DFT results

Formula & Space group & System & Method & Remark & Result \\
\hline
ordered Mg$_{0.25}$Zn$_{0.75}$Se & P-43m & substitutional antimony impurity at the selenium site, sublattice concentration 1/16 & optB88-vdW & - & calculated maximum gap around the Fermi energy 1.116 eV; calculated energy gap between occupied and unoccupied states 0.000 eV \\
Al$_{3}$InAs$_{3}$Sb & P3m1 & (11-20) facet, 8.3-Å-thick slab & LDA & - & ionisation energy 5.2 eV \\
Hg$_{2}$AgBSe$_{4}$ & I-4 & (100) facet, 11.5-Å-thick slab & r2SCAN & - & ionisation energy 5.7 eV \\
YSc2ZrSb2 & I4mm & (100) surface, 4.2 Å film & HSE12s & - & work function 3.4 eV \\
Y$_{2}$C$_{3}$N$_{6}$ & C2/m & - & BLYP & doubtful & hole effective mass m$_{h}$* harmonically averaged over directions 1.560 m_0 \\
LaBa$_{3}$O$_{4}$ & I4/mmm & - & PBEsol & - & C$_{33}$ 147.0 GPa; C$_{44}$ 37.31 GPa; ν$_{H}$ 0.301; longitudinal wave speed c$_{L}$ in a polycrystal 4.665 km s⁻¹; isotropic aggregate V$_{S}$ 2.489 km s⁻¹; elastic Debye temperature θ$_{D}$ 307.9 K \\
GaAsO$_{4}$ & C222$_{1}$ & (110) facet, 15.0-Å-thick slab & PBEsol+D3(BJ) & doubtful: it includes the strain energy of another functional's geometry & E$_{surf}$ 0.5 J/m^2 \\
Li2TlI3 & P-4m2 & neutral I vacancy (4-fold site), 48-atom cell, from the pure elements & HSE06 & doubtful: it includes the strain energy of another functional's geometry & defect formation energy 3.8 eV \\
LiAg2SbSe4 & I-4 & Au substituting for Ag (site 2 of 2), 1 in 8 & GW (G0W0@HSE06) & - & calculated energy gap between occupied and unoccupied states 1.058 eV \\
V3Te2 & I4/mmm & sheet, 2 layers & HISS+SOC & - & calculated band gap 0.0 eV \\
NiPt$_{2}$ & I4$_{1}$/amd & (001) facet, 11.4-Å-thick slab & PBEsol & - & D(E) averaged from about 0.2 eV below to about 0.2 eV above E$_{F}$ 1.579 states/eV per atom; spin polarization ratio near the Fermi energy -46.23 %; largest local spin magnetic moment μ$_{spin}$ 0.828 μ_B \\
Ni$_{4}$Rh & I4/mmm & (110) facet, 5.4-Å-thick slab & r2SCAN & - & net magnetization 0.8 Bohr magnetons per atom \\
Y$_{2}$Sc$_{2}$GeBiTe$_{2}$ & P2/m & - & r2SCAN & - & E$_{f}$ -1.2 eV per atom \\
Sb4Te3 & R-3m & (11-20) surface, 10.8 Å film & r2SCAN & - & ⟨d$_{NN}$⟩ 2.864 Å; height difference between the highest and lowest nuclei in the film 8.737 Å; shortest interatomic distance d$_{min}$ 2.746 Å \\
thortveitite-type Sc2Ge2O7 & C2/m & Sn substituting for Sc, 1 in 6 & revPBE0 & - & calculated maximum gap around the Fermi energy 2.904 eV; calculated energy gap between occupied and unoccupied states 1.783 eV; net spin magnetic moment per cell 1 μ_B; largest local spin magnetic moment μ$_{spin}$ 0.252 μ_B \\
ordered Al$_{0.25}$In$_{0.75}$N & Amm2 & - & r2SCAN & - & theoretical density 5.997 g/cm3; ⟨d$_{NN}$⟩ 2.018 Å; unit cell dimension a 3.419 Å; cell length b 8.508 Å; c-axis length 8.139 Å; average distance from Al to its 4 nearest neighbors 1.940 Å \\